Relaxed structures from a DFT study of the etch step *GaF + *NH + HF(g) + HF(g) → *GaF-F + *NH-H + HF(g) (HF splitting its H-F bond over GaF and NH, with a second HF as the proton's relay) on GaN(10-10), with one F on each top Ga and one H on each top N

They can include metastable forms, forms that only their symmetry keeps from distorting, and reference structures, such as a clean host or a free molecule. Many lattices were held, and may come from another functional. Learned potentials proposed many of the starting structures, and made any amorphous part.

A slab (14 F, 48 Ga, 14 H and 48 N atoms), relaxed in r2SCAN+rVV10 with the first 60 atoms held:
124
Lattice="10.8451 0 0 -4.9375 9.0948 0 0 0 27.5" pbc="T T F"
F 1.775 0.061 6
F 4.566 1.577 6
F 7.358 3.093 6
F -0.695 4.609 6
F 2.098 6.124 6
F 4.889 7.641 6
H 8.356 1.256 6.646
H 0.303 2.772 6.646
H 3.095 4.287 6.646
H 5.887 5.803 6.646
H -2.166 7.319 6.646
H 0.626 8.835 6.646
Ga 1.409 0.735 7.594
N 8.537 0.923 7.599
Ga 4.201 2.25 7.594
N 0.484 2.439 7.599
Ga 6.993 3.766 7.594
N 3.276 3.954 7.599
Ga -1.06 5.282 7.594
N 6.068 5.47 7.599
Ga 1.732 6.798 7.594
N -1.985 6.986 7.599
Ga 4.524 8.314 7.594
N 0.807 8.502 7.599
Ga 6.811 0.772 8.478
N 3.098 0.953 8.52
Ga -1.242 2.288 8.478
N 5.89 2.469 8.52
Ga 1.55 3.803 8.478
N -2.163 3.984 8.52
Ga 4.343 5.319 8.478
N 0.629 5.5 8.52
Ga -3.711 6.835 8.478
N 3.421 7.016 8.52
Ga -0.918 8.351 8.478
N -4.632 8.532 8.52
Ga 0 0 10.345
N 7.122 0.199 10.312
Ga 2.792 1.516 10.345
N -0.931 1.714 10.311
Ga 5.585 3.031 10.345
N 1.862 3.23 10.311
Ga -2.469 4.547 10.345
N 4.654 4.746 10.312
Ga 0.324 6.063 10.345
N -3.399 6.262 10.312
Ga 3.116 7.579 10.345
N -0.607 7.778 10.311
Ga 5.423 0 11.237
Ga 8.214 1.516 11.238
Ga 0.162 3.032 11.237
Ga 2.954 4.548 11.237
Ga 5.746 6.063 11.238
Ga -2.307 7.579 11.237
N 1.7 0.198 11.264
N 4.492 1.714 11.264
N 7.284 3.23 11.265
N -0.769 4.745 11.264
N 2.024 6.261 11.264
N 4.816 7.777 11.264
Ga 1.404 0.753 13.102
N 8.507 0.959 13.075
Ga 4.189 2.272 13.1
N 0.464 2.467 13.068
Ga 6.949 3.783 13.077
N 3.261 3.989 13.069
Ga -1.068 5.325 13.092
N 6.058 5.511 13.078
Ga 1.719 6.821 13.107
N -2.006 7.023 13.075
Ga 4.499 8.338 13.095
N 0.784 8.528 13.076
Ga 6.805 0.747 14.026
N 3.11 0.945 14.019
Ga 9.616 2.259 13.993
N 5.888 2.476 14.036
Ga 1.562 3.778 13.991
N -2.157 3.987 14.013
Ga 4.352 5.312 14
N 0.617 5.485 14.042
Ga -3.699 6.844 14.008
N 3.418 7.024 14.029
Ga -0.903 8.321 14.031
N 6.2 8.538 14.019
Ga 8.105 4.545 15.713
N 7.076 0.199 15.842
N 9.901 1.73 15.819
N 1.883 3.217 15.803
N 4.684 4.747 15.81
N -0.627 7.718 15.844
Ga 10.822 0.013 15.853
Ga 2.815 1.522 15.852
Ga 5.552 3.02 15.886
Ga 0.339 6.084 15.868
N -3.38 6.285 15.861
Ga 3.092 7.62 15.871
N 1.68 0.222 16.688
Ga 2.999 4.518 16.727
N 2.075 6.21 16.71
Ga 8.21 1.456 16.759
N 4.523 1.673 16.777
Ga 0.248 2.891 16.784
N 7.316 3.19 16.754
Ga 5.757 6.067 16.825
N 4.824 7.758 16.76
Ga -2.281 7.676 16.953
Ga 0.415 8.991 16.963
N -0.39 4.722 17.163
H 1.507 0.567 17.643
H 4.276 2.023 17.712
H 7.155 3.557 17.702
H -1.286 4.769 17.688
H 1.93 6.592 17.655
H 4.649 8.122 17.706
H 0.234 4.938 17.953
F -1.096 8.486 18.24
F 3.168 3.815 18.349
F 5.791 5.114 18.329
F 1.47 8.341 18.28
F 8.744 0.925 18.361
F 0.63 2.189 18.37
F -3.235 7.014 18.421
F -2.418 4.827 18.95
H -2.86 5.699 18.902

A slab (14 F, 48 Ga, 14 H and 48 N atoms), relaxed in r2SCAN+rVV10 with the first 60 atoms held:
124
Lattice="10.8451 0 0 -4.9375 9.0948 0 0 0 27.5" pbc="T T F"
F 1.775 0.061 6
F 4.566 1.577 6
F 7.358 3.093 6
F -0.695 4.609 6
F 2.098 6.124 6
F 4.889 7.641 6
H 8.356 1.256 6.646
H 0.303 2.772 6.646
H 3.095 4.287 6.646
H 5.887 5.803 6.646
H -2.166 7.319 6.646
H 0.626 8.835 6.646
Ga 1.409 0.735 7.594
N 8.537 0.923 7.599
Ga 4.201 2.25 7.594
N 0.484 2.439 7.599
Ga 6.993 3.766 7.594
N 3.276 3.954 7.599
Ga -1.06 5.282 7.594
N 6.068 5.47 7.599
Ga 1.732 6.798 7.594
N -1.985 6.986 7.599
Ga 4.524 8.314 7.594
N 0.807 8.502 7.599
Ga 6.811 0.772 8.478
N 3.098 0.953 8.52
Ga -1.242 2.288 8.478
N 5.89 2.469 8.52
Ga 1.55 3.803 8.478
N -2.163 3.984 8.52
Ga 4.343 5.319 8.478
N 0.629 5.5 8.52
Ga -3.711 6.835 8.478
N 3.421 7.016 8.52
Ga -0.918 8.351 8.478
N -4.632 8.532 8.52
Ga 0 0 10.345
N 7.122 0.199 10.312
Ga 2.792 1.516 10.345
N -0.931 1.714 10.311
Ga 5.585 3.031 10.345
N 1.862 3.23 10.311
Ga -2.469 4.547 10.345
N 4.654 4.746 10.312
Ga 0.324 6.063 10.345
N -3.399 6.262 10.312
Ga 3.116 7.579 10.345
N -0.607 7.778 10.311
Ga 5.423 0 11.237
Ga 8.214 1.516 11.238
Ga 0.162 3.032 11.237
Ga 2.954 4.548 11.237
Ga 5.746 6.063 11.238
Ga -2.307 7.579 11.237
N 1.7 0.198 11.264
N 4.492 1.714 11.264
N 7.284 3.23 11.265
N -0.769 4.745 11.264
N 2.024 6.261 11.264
N 4.816 7.777 11.264
Ga 1.398 0.758 13.101
N 8.522 0.957 13.073
Ga 4.192 2.273 13.102
N 0.467 2.471 13.073
Ga 6.981 3.789 13.101
N 3.26 3.987 13.074
Ga -1.07 5.305 13.1
N 6.051 5.504 13.073
Ga 1.723 6.822 13.099
N -2.002 7.019 13.072
Ga 4.513 8.337 13.101
N 0.793 8.536 13.072
Ga 6.821 0.76 13.996
N 3.098 0.957 14.028
Ga -1.233 2.275 13.994
N 5.891 2.475 14.033
Ga 1.562 3.785 13.994
N -2.163 3.987 14.029
Ga 4.352 5.304 13.997
N 0.632 5.501 14.026
Ga -3.704 6.825 13.993
N 3.423 7.019 14.029
Ga -0.909 8.338 13.993
N -4.634 8.538 14.033
N 7.131 0.201 15.822
N -0.92 1.714 15.829
N 1.869 3.217 15.829
N 4.654 4.741 15.828
N 7.445 6.26 15.817
N -0.601 7.78 15.82
Ga -0.003 0.011 15.874
Ga 2.8 1.516 15.872
Ga 5.583 3.047 15.873
Ga -2.477 4.566 15.862
Ga 0.321 6.088 15.857
Ga 3.11 7.598 15.864
N 1.719 0.158 16.742
N 4.524 1.683 16.741
Ga 0.172 3.03 16.72
N -0.749 4.725 16.732
N 2.043 6.232 16.739
Ga -2.288 7.552 16.75
Ga 8.23 1.496 16.754
N 7.31 3.201 16.753
Ga 2.966 4.53 16.753
Ga 5.76 6.043 16.751
N 4.833 7.745 16.752
Ga 0.501 9.074 16.759
H 1.629 0.456 17.72
H 4.309 1.949 17.711
H 7.124 3.541 17.704
H -0.934 5.062 17.685
H 1.856 6.576 17.689
H 4.647 8.081 17.705
F 8.643 0.825 18.349
F 6.111 5.341 18.346
F -1.925 6.809 18.324
F 0.931 8.354 18.327
F 0.426 2.48 18.426
F 3.226 3.86 18.379
F 3.167 0.929 19.102
H 2.741 1.491 19.754
H 1.186 2.569 19.776
F 1.759 2.384 20.516

A slab (14 F, 48 Ga, 14 H and 48 N atoms), relaxed in r2SCAN+rVV10 with the first 60 atoms held:
124
Lattice="10.8451 0 0 -4.9375 9.0948 0 0 0 27.5" pbc="T T F"
F 1.775 0.061 6
F 4.566 1.577 6
F 7.358 3.093 6
F -0.695 4.609 6
F 2.098 6.124 6
F 4.889 7.641 6
H 8.356 1.256 6.646
H 0.303 2.772 6.646
H 3.095 4.287 6.646
H 5.887 5.803 6.646
H -2.166 7.319 6.646
H 0.626 8.835 6.646
Ga 1.409 0.735 7.594
N 8.537 0.923 7.599
Ga 4.201 2.25 7.594
N 0.484 2.439 7.599
Ga 6.993 3.766 7.594
N 3.276 3.954 7.599
Ga -1.06 5.282 7.594
N 6.068 5.47 7.599
Ga 1.732 6.798 7.594
N -1.985 6.986 7.599
Ga 4.524 8.314 7.594
N 0.807 8.502 7.599
Ga 6.811 0.772 8.478
N 3.098 0.953 8.52
Ga -1.242 2.288 8.478
N 5.89 2.469 8.52
Ga 1.55 3.803 8.478
N -2.163 3.984 8.52
Ga 4.343 5.319 8.478
N 0.629 5.5 8.52
Ga -3.711 6.835 8.478
N 3.421 7.016 8.52
Ga -0.918 8.351 8.478
N -4.632 8.532 8.52
Ga 0 0 10.345
N 7.122 0.199 10.312
Ga 2.792 1.516 10.345
N -0.931 1.714 10.311
Ga 5.585 3.031 10.345
N 1.862 3.23 10.311
Ga -2.469 4.547 10.345
N 4.654 4.746 10.312
Ga 0.324 6.063 10.345
N -3.399 6.262 10.312
Ga 3.116 7.579 10.345
N -0.607 7.778 10.311
Ga 5.423 0 11.237
Ga 8.214 1.516 11.238
Ga 0.162 3.032 11.237
Ga 2.954 4.548 11.237
Ga 5.746 6.063 11.238
Ga -2.307 7.579 11.237
N 1.7 0.198 11.264
N 4.492 1.714 11.264
N 7.284 3.23 11.265
N -0.769 4.745 11.264
N 2.024 6.261 11.264
N 4.816 7.777 11.264
Ga 1.398 0.757 13.102
N 8.518 0.955 13.072
Ga 4.191 2.273 13.102
N 0.467 2.471 13.072
Ga 6.981 3.789 13.1
N 3.261 3.987 13.072
Ga -1.07 5.305 13.1
N 6.053 5.504 13.073
Ga 1.722 6.82 13.1
N -2.001 7.018 13.072
Ga 4.512 8.337 13.1
N 0.79 8.533 13.074
Ga 6.819 0.757 13.998
N 3.098 0.954 14.029
Ga -1.235 2.274 13.992
N 5.891 2.473 14.029
Ga 1.562 3.785 13.995
N -2.164 3.989 14.029
Ga 4.353 5.306 13.994
N 0.63 5.501 14.029
Ga -3.702 6.824 13.993
N 3.421 7.02 14.029
Ga -0.91 8.336 13.994
N -4.634 8.535 14.032
N 7.119 0.193 15.827
N 9.913 1.709 15.817
N 1.871 3.222 15.823
N 4.662 4.747 15.821
N -3.391 6.261 15.825
N -0.606 7.771 15.828
Ga 10.835 0.013 15.87
Ga 2.794 1.523 15.871
Ga 5.582 3.049 15.867
Ga -2.473 4.559 15.865
Ga 0.322 6.076 15.863
Ga 3.107 7.594 15.866
N 1.711 0.162 16.744
Ga 8.227 1.493 16.75
N 4.522 1.689 16.736
Ga 0.178 3.002 16.741
N -0.745 4.709 16.738
N 2.045 6.225 16.742
Ga -2.297 7.569 16.731
N 7.307 3.2 16.751
Ga 2.972 4.522 16.754
Ga 5.759 6.043 16.751
N 4.831 7.744 16.752
Ga 0.491 9.079 16.764
H 1.589 0.498 17.708
H 4.317 1.975 17.702
H 7.122 3.535 17.703
H -0.916 5.018 17.7
H 1.861 6.564 17.695
H 4.646 8.083 17.704
F 8.578 0.794 18.347
F 0.839 8.312 18.337
F 0.501 2.347 18.356
F 3.358 3.889 18.363
F 6.179 5.387 18.351
F -1.948 6.82 18.357
F 3.3 0.731 19.05
H 3.467 0.099 19.752
H -1.596 7.339 19.767
F -1.408 7.873 20.538
